Computed values

DFT (PBE) gives AlSiN2H (No. 29) a magnetic moment per atom of 0.00 μB/atom.

DFT (PBE) gives Be2BC (No. 166) a magnetic moment per atom of 0.00 μB/atom.